Calculated properties

Q: What does LDA give for Cs2SeI4 [I4/mmm] (remark: without LO-TO splitting)?
A: The highest-frequency Γ mode without LO–TO splitting is 155 1/cm.

Q: What does HSE06 give for cubic Hf$_3$TaO [Pm$\bar{3}$m] (+3% uniaxial strain along [110])?
A: The volume per atom is 17.8 Å3/atom.